DFT results

r2SCAN+rVV10 predicts that CsSb2Cl7 (P-1, triclinic) has an average QTAIM charge of Cs of 0.89 e, an average QTAIM charge of Sb of 1.70 e and an average QTAIM charge of Cl of -0.61 e.
r²SCAN gives Ca6AlN5 (P63/mcm) an electron DOS effective mass of 0.39 m_e, a conduction-band effective DOS at room temperature of 6.2e+18 per cm³, an energy offset of the second conduction band from the first of 1.31 eV, a hole effective mass mh* of 2.4 m_e, an effective hole mass for density of states calculations of 3.7 m_e and a valence-band effective DOS at room temperature of 1.8e+20 per cm³.
r²SCAN gives Ta4IrC2 (Cmcm, orthorhombic) a product of resistivity and electron mean free path along the least favourable axis of 22.9 ×10⁻¹⁶ Ω m².
r²SCAN predicts that ScMgZn4 (P6/mmm, hexagonal) has an optical dielectric constant (real part, 633 nm) of -3.9 and an imaginary permittivity ε″ at 633 nm of 18.
r²SCAN predicts that Zr3Fe2Cu2P4 (P-3m1, trigonal) has an electronic density of states at the Fermi level N(EF) of 0.37 per eV per atom.
r2SCAN+rVV10 shifted to the HSE06 gap gives UOIBr2 (C2/m, monoclinic) a principal refractive index at 589 nm (axis inclined 35° to c) of 2.36, an index of refraction at 12° to the b-axis for a wavelength of 589 nm of 2.52 and an index of refraction along a at a wavelength of 589 nm of 3.11.
r2SCAN+rVV10 gives C20H11NO2 (C2/c) an enthalpy of formation of -0.07 eV/atom.
r2SCAN+rVV10 shifted to the HSE06 gap gives C18H16N4O2S (P1, triclinic) an E_onset (direct absorption, α = 1/μm) of 4.03 eV, a calculated onset energy in excess of the band gap Eg of 0.05 eV, an E_onset (direct absorption, α = 10/μm) of 4.06 eV, a 589 nm absorption coefficient due to k-conserving transitions of 0.00 per μm and a η_max of an ideal 0.5 μm thick solar cell (direct transitions only) of 0.0 %.
r²SCAN gives Zr5Sn3 (P63/mcm, hexagonal) a free-carrier plasma energy without interband screening of 2.48 eV, a lowest of the three principal unscreened plasma energies of 2.10 eV, an energy of the lowest plasmon mode of 16.23 eV, a percentage of solar radiation absorbed by an opaque slab of 48 %, a luminous transmittance of a 10 nm thick film of 24 % and a spectral extent of optical hyperbolicity of 0.00 eV.
r2SCAN+U predicts that YBiFe6(BO3)8 (P2, monoclinic) has an elastic modulus c46 of -26.7 GPa.
r²SCAN predicts that MnTa4Se8 (P63/mmc, hexagonal) has a Bader volume averaged over Mn sites of 12.0 Å^3, a Bader volume averaged over Ta sites of 14.4 Å^3 and a Bader volume averaged over Se sites of 25.9 Å^3.
r²SCAN gives VAgAu2 (P4/mmm, tetragonal) a product of resistivity and electron mean free path along the least favourable axis of 18.7 ×10⁻¹⁶ Ω m².
r²SCAN predicts that Zr3InC (Cmcm, orthorhombic) has an average interband ε₂ between 800 and 2500 nm of 17.
r²SCAN gives Ag4Ga3 (R-3, rhombohedral) a Bader volume averaged over Ag sites of 18.3 Å^3 and a Bader volume averaged over Ga sites of 16.0 Å^3.
r2SCAN+rVV10 predicts that CsSeCN (Pnma) has an energy separation ΔE to the next valence band of 0.00 eV.
r²SCAN gives AcAu2In2 (I4/mmm, tetragonal) a Fermi-level density of states g(EF) in the presence of SOC of 0.46 per eV per atom.